When the band of the rock of CH3 bonded to Si (the highest in wavenumber of 3 such; 3 modes per cell) at the reacting site after the step O-H* + SiMe3(NMe2) → O-SiMe3* + HNMe2 on bixbyite Y₂O₃(111) hydroxylated to 3.1 bridging OH groups per nm² (1.9 nm² cell) is calculated with rev-vdW-DF2 (remark: such values missed their lab check in r2SCAN+rVV10; the product may have lower forms), the harmonic freq. (intensity-weighted avg.) is 827 cm⁻¹. When interstitial H near the SiO₂/GaN interfaces on both polar faces (1.6 Å into the amorphous SiO2 from interface 1, the Ga face, (0001), of GaN against SiO2, bonded to 1 O at charge +1, bonded to 1 Ga at charge -1) is calculated with TASK (remark: one site in one model; a metastable level in HSE06; the H stays a proton, with its electrons on the stack's own atoms; the same calculation in HSE06 missed its lab check), the thermodynamic charge transition level ε(+1/0) referenced to the GaN valence band maximum is 2.43 eV and the thermodynamic charge transition level ε(0/-1) referenced to the GaN valence band maximum is 1.11 eV. When the H₃PO₄-facilitated splitting of the Si–N linkage of SiF₃-NHSi(OH)₃ (a molecular model of silicon nitride) by water in aqueous media (3 further explicit waters, etchant at 1 mol/L, associative path) is calculated with ωB97M-V/C-PCM//B3LYP-D4 (remark: this method missed its lab check; ωB97M-V's Si-N barriers are far below those from measured etch rates), the Gibbs free energy of activation ΔG‡ at 25 °C for the greatest climb from the reactants or any previously reached minimum is 56.5 kJ mol⁻¹ and the log10(k_Eyring/s⁻¹) per bond at 25 °C with 1 mol/L etchant is 2.9. When an H atom (neighbours In at 1.81 Å (which has 5 O), In at 2.23 Å (5 O); nearest O at 2.49 and 2.60 Å) at an O vacancy with one H 2.1 Å away (charge -1; as H on metal; the missing O was bonded to 1 In and 2 Ga; the metals nearest to the vacant site are Ga at 1.6 Å, Ga at 1.6 Å, In at 2.3 Å, Ga at 3.5 Å and Ga at 3.8 Å) in amorphous mixed oxide of indium, gallium and zinc in the atomic proportions 2:3:1 is calculated with HSE06 on r2SCAN geometries (remark: such values missed their lab check, which had only other elements; a learned potential made the glass; metals trap two of the electrons, and in HSE06 such forms are almost never as stable as charge +1), the C_Q(²H) is 0.042 MHz and the η_Q is 0.44. When an ordered monolayer of the carboxylic acid C11H5F17O2 (R-COOH → RCOO* + ½ H2, R = 1H,1H,2H,2H-perfluorodecyl) on clean rhenium (0001) surface (3.05 molecules per nm², 1 per cell) is calculated with r2SCAN+rVV10 on rev-vdW-DF2 geometries (remark: this kind of calculation missed its lab check; such changes were mostly too negative), the ΔWF upon coating is 0.09 eV. We ran r2SCAN meta-GGA on a single additional Nb atom in Ti₅Si₃ in P6₃/mcm (having taken the site of one Ti, which it pushed off) and found that its magnetic moment on the Nb atom is 0.01 μ_B, its Ω_rel is 14.4 Å^3, its minimum Nb-Si distance is 2.60 Å and its minimum Nb-Ti distance is 3.11 Å. When the complex formed by a F atom occupying an O lattice site and an Y atom occupying a Ge lattice site in alpha-quartz GeO₂ in P3₁21 (in its lowest form at each charge) is calculated with DD-r2SCAN (remark: not checked against measurements), the relaxation volume ΔV_rel of the 0 charge state is 20.0 Å^3, the slope of the defect formation energy versus biaxial strain in the (001) plane (tensile positive) for charge state 0 is -70 meV/%, the minimum ∂E_form/∂ε over orientations, uniaxial tension along [100] with lateral relaxation, charge state 0 is -54 meV/% and the dE_f/dε for uniaxial stress ∥ [100] (ε > 0 in tension, q = 0, max. over orientations) is 14 meV/%. When the 12 O atoms (those within 4 Å of the defect) at an O vacancy (charge +2; the missing O was bonded to 4 In; nearest metals In at 2.2 Å, In at 2.5 Å, In at 2.5 Å, In at 2.6 Å and In at 3.1 Å) in amorphous mixed oxide of indium, gallium and zinc in the atomic proportions 4:1:1 is calculated with r2SCAN meta-GGA (remark: not checked against measurements; a learned potential made the glass; without the cell's charged background, about 0.2 eV higher per unit of positive charge), the initial-state contribution to the mean oxygen 1s binding-energy shift from the same atoms in the absence of the defect is 0.40 eV.